Simulation summary

AM05 run on orthorhombic AgMo (Cmmm, orthorhombic), -3% uniaxial deformation along [100] finished: density of states within about 0.2 eV of the Fermi level = 0.677 states/eV per atom, mean Fermi velocity = 5.677 10⁵ m/s, energy relative to the unstrained cell = 1.949 meV/atom, uniaxial stress, positive in tension = -1.620 GPa
PBE run on Ni (Fm-3m) finished: density of states within about 0.2 eV of the Fermi level = 1.695 states/eV per atom, mean Fermi velocity = 2.758 10⁵ m/s, spin polarisation near the Fermi level = -79.49 %, shear modulus (Hill average) = 93.82 GPa, Young's modulus (Hill average) = 242.9 GPa, elastic constant C11 = 274.3 GPa; vs measured: shear modulus 76 GPa (electroformed), Young's modulus 205 GPa (fcc, 288 K), C11 246.5 GPa (single crystal, 293 K, adiabatic)